triclinic ZrBiO4 (1 -2 0) (P-1, triclinic) | r2SCAN+rVV10 | surface energy per unit area: 1.06 J/m^2
orthorhombic MoBi2O6 (Aea2, orthorhombic) | an optimally tuned hybrid (PBE-based) | tuned fraction of short-range exact exchange: 19.0 % | spatial spread of the Wannier orbital on which the hybrid functional is tuned: 1.73 Å²
hexagonal ordered In0.5Ga0.5Te0.5Se0.5 (P-6m2, hexagonal) | r²SCAN | bulk modulus K: 19 GPa
Cd2SeS (P-4m2), (112) surface | r²SCAN | surface energy per unit area: 0.40 J/m^2